| formula | system | theory | remark | ΔE_rxn [eV] |
|---|---|---|---|---|
| silicon dangling bond with three carbon back bonds near the interface between SiO2 and the polar surfaces of 4H-SiC | 0.8 Å into the 4H-SiC from interface 1, the Si face, (0001), of 4H-SiC against SiO2, total charge -1, reaction: Si-H + H in a bond of the channel → bare Si + H2 | DFT-r2SCAN | one path at one site in one model; the bonds that change differ from those named; an end point may not be fully relaxed; the path dips below its end; the reactants have a lower arrangement; the same calculation in HSE06 missed its lab check | -0.75 |